When a-ZrO2/a-Al2O3 interface with a nearby oxygen vacancy (site in the amorphous ZrO2 film, 0.6 Å off interface 1, CN = 3 (Zr)) is calculated with HSE06 (remark: one site in one model; not converged with the cell's size; this method missed its lab check; includes rebonding), the Franck–Condon (vertical) transition level from charge +1 to 0, above Ev of a-ZrO2 is 5.07 eV, the E_relax after vertical transition (+1 → 0) is 1.05 eV, the Franck–Condon (vertical) transition level from charge 0 to +1, above Ev of a-ZrO2 is 2.94 eV, the E_relax after vertical transition (0 → +1) is 1.08 eV and the mass-weighted atomic displacement on charge capture or emission, ΔQ (+1/0) is 12.4 amu^½ Å.